First-principles data

At the DD-PBE0 on HSE06 geometries level, In on Si's site next to a vacancy of Si in diamond cubic Si (space group Fd-3m) (charge -2, spin 1/2, about C2h symmetry, nucleus: Si with 3 Si at 2.34 to 2.38 Å and 1 In at 2.81 Å, 3.76 Å from the atom with the most spin, mean of 2 alike) shows a net spin within the atom's Voronoi cell of -0.004 electrons.